| crystal | space group | method | remark | result | experiment |
|---|---|---|---|---|---|
| Al5Sb3Te3 | Pmm2 | Boltzmann equation in r2SCAN | - | relative coherence contribution to the lattice thermal conductivity at 300 K (BTE, r2SCAN) 0.61 %; ratio of largest to smallest principal lattice thermal conductivity at 300 K from the phonon Boltzmann equation at the r²SCAN level 2.54; smallest principal value of the lattice thermal conductivity tensor at 300 K calculated with the r²SCAN functional 5.40 W m-1 K-1; ⟨Γ/ω⟩ (phonon BTE, r2SCAN, 300 K) 0.44 %; mean κ_lat at T = 300 K obtained by solving the phonon Boltzmann equation with r2SCAN force constants 8.81 W m-1 K-1 | - |
| Cu2CdSiSeS3 | Cm, No. 8 | Boltzmann equation in r2SCAN | - | relative coherence contribution to the lattice thermal conductivity at 300 K (BTE, r2SCAN) 2.67 %; ratio of largest to smallest principal lattice thermal conductivity at 300 K from the phonon Boltzmann equation at the r²SCAN level 1.52; κ_lat along the lowest-conductivity axis (T = 300 K, BTE, r²SCAN) 2.97 W m-1 K-1; r2SCAN average phonon linewidth-to-frequency ratio at 300 K 3.3 %; κ_l,avg at T = 300 K (r²SCAN) 3.94 W m-1 K-1 | - |
| Ga4GeSb2Te | I-42m, No. 121 | Boltzmann equation in r2SCAN+rVV10 | - | relative coherence contribution to the lattice thermal conductivity at 300 K (BTE, r2SCAN) 0.79 %; ratio of largest to smallest principal lattice thermal conductivity at 300 K from the phonon Boltzmann equation at the r²SCAN level 1.14; κ_lat along the lowest-conductivity axis (T = 300 K, BTE, r²SCAN) 12.29 W m-1 K-1; ⟨Γ/ω⟩ (phonon BTE, r2SCAN, 300 K) 0.76 %; mean κ_lat at T = 300 K obtained by solving the phonon Boltzmann equation with r2SCAN force constants 13.43 W m-1 K-1 | - |
| Cu2MgSiTe4 | I-42m | Boltzmann equation in r2SCAN | - | relative coherence contribution to the lattice thermal conductivity at 300 K (BTE, r2SCAN) 1.00 %; ratio of largest to smallest principal lattice thermal conductivity at 300 K from the phonon Boltzmann equation at the r²SCAN level 1.26; κ_lat along the lowest-conductivity axis (T = 300 K, BTE, r²SCAN) 5.26 W m-1 K-1; ⟨Γ/ω⟩ (phonon BTE, r2SCAN, 300 K) 1.20 %; mean κ_lat at T = 300 K obtained by solving the phonon Boltzmann equation with r2SCAN force constants 6.16 W m-1 K-1 | - |
| LaPdSbO6 | P312, No. 149 | Boltzmann equation in r2SCAN | - | relative coherence contribution to the lattice thermal conductivity at 300 K (BTE, r2SCAN) 1.60 %; ratio of the largest to the smallest principal lattice thermal conductivity at 300 K calculated with r2SCAN 1.45; smallest principal value of the lattice thermal conductivity tensor at 300 K calculated with the r²SCAN functional 7.03 W m-1 K-1; r2SCAN average phonon linewidth-to-frequency ratio at 300 K 0.9 %; mean κ_lat at T = 300 K obtained by solving the phonon Boltzmann equation with r2SCAN force constants 9.13 W m-1 K-1 | - |
| YAl3N4 | Cm | Boltzmann equation in r2SCAN | - | relative coherence contribution to the lattice thermal conductivity at 300 K (BTE, r2SCAN) 0.00 %; ratio of largest to smallest principal lattice thermal conductivity at 300 K from the phonon Boltzmann equation at the r²SCAN level 2.26; κ_lat along the lowest-conductivity axis (T = 300 K, BTE, r²SCAN) 19.08 W m-1 K-1; ⟨Γ/ω⟩ (phonon BTE, r2SCAN, 300 K) 0.60 %; κ_l,avg at T = 300 K (r²SCAN) 28.4 W m-1 K-1 | - |
| Bi2Te3 | R-3m | Boltzmann equation in r2SCAN+rVV10 | relaxed again to a volume 8% larger than its try's | relative coherence contribution to the lattice thermal conductivity at 300 K (BTE, r2SCAN) 5.00 %; ratio of largest to smallest principal lattice thermal conductivity at 300 K from the phonon Boltzmann equation at the r²SCAN level 2.92; κ_lat along the lowest-conductivity axis (T = 300 K, BTE, r²SCAN) 0.75 W m-1 K-1; ⟨Γ/ω⟩ (phonon BTE, r2SCAN, 300 K) 2.10 %; average lattice thermal conductivity at 300 K (r2SCAN+rVV10) 1.71 W m-1 K-1 | thermal conductivity 1.6 W/(m K) (298 K, lattice part) |
| Bi2TeS2 | R3m, No. 160 | Boltzmann equation in r2SCAN+rVV10 | - | relative coherence contribution to the lattice thermal conductivity at 300 K (BTE, r2SCAN) 10.13 %; ratio of largest to smallest principal lattice thermal conductivity at 300 K from the phonon Boltzmann equation at the r²SCAN level 2.56; κ_lat along the lowest-conductivity axis (T = 300 K, BTE, r²SCAN) 0.83 W m-1 K-1; ⟨Γ/ω⟩ (phonon BTE, r2SCAN, 300 K) 4.61 %; mean κ_lat at T = 300 K obtained by solving the phonon Boltzmann equation with r2SCAN force constants 1.69 W m-1 K-1 | - |
| La3AlTe6 | Cmc21, No. 36 | Boltzmann equation in r2SCAN+rVV10 | - | relative coherence contribution to the lattice thermal conductivity at 300 K (BTE, r2SCAN) 7.62 %; lattice thermal conductivity anisotropy κ_max/κ_min at 300 K (dispersion-corrected r2SCAN) 1.22; lowest directional κ_L at 300 K (r2SCAN+vdW) 1.36 W m-1 K-1; mode-averaged phonon linewidth normalized by frequency at 300 K in r2SCAN with van der Waals corrections 1.2 %; mean κ_lat at T = 300 K obtained by solving the phonon Boltzmann equation with r2SCAN force constants 1.52 W m-1 K-1 | - |
| Mn3GaVSe8 | R3m, No. 160 | Boltzmann equation in r2SCAN | - | relative coherence contribution to the lattice thermal conductivity at 300 K (BTE, r2SCAN) 9.68 %; ⟨Γ/ω⟩ (phonon BTE, r2SCAN, 300 K) 3.03 % | - |
| Zn4TeS3 | Pmn21 | Boltzmann equation in r2SCAN+rVV10 | - | relative coherence contribution to the lattice thermal conductivity at 300 K (BTE, r2SCAN) 0.89 %; ratio of largest to smallest principal lattice thermal conductivity at 300 K from the phonon Boltzmann equation at the r²SCAN level 1.20; κ_lat along the lowest-conductivity axis (T = 300 K, BTE, r²SCAN) 14.62 W m-1 K-1; ⟨Γ/ω⟩ (phonon BTE, r2SCAN, 300 K) 1.55 %; mean κ_lat at T = 300 K obtained by solving the phonon Boltzmann equation with r2SCAN force constants 16.20 W m-1 K-1 | - |
| defect chalcopyrite Hg2SnSe4 | I-4, No. 82 | Boltzmann equation in r2SCAN | - | relative coherence contribution to the lattice thermal conductivity at 300 K (BTE, r2SCAN) 7.28 %; ratio of the largest to the smallest principal lattice thermal conductivity at 300 K calculated with r2SCAN 1.27; smallest principal value of the lattice thermal conductivity tensor at 300 K calculated with the r²SCAN functional 0.81 W m-1 K-1; r2SCAN average phonon linewidth-to-frequency ratio at 300 K 4.5 %; mean κ_lat at T = 300 K obtained by solving the phonon Boltzmann equation with r2SCAN force constants 0.95 W m-1 K-1 | - |